Compound & Symmetry & Functional & Plasma frequency [eV] & Fermi velocity v_F (rms) [×10⁵ m/s] & Resistivity–mean free path product (ρλ) [×10⁻¹⁶ Ω m²] & Lowest free-carrier plasma energy [eV] & ω_p,max [eV] & Best-axis ρλ [×10⁻¹⁶ Ω m²] \\
\hline
trigonal Pd₂AuTe₃ & P-3m1, No. 164 & r2SCAN & 3.05 & 4.62 & 27.1 & 2.51 & 3.29 & 23.8 \\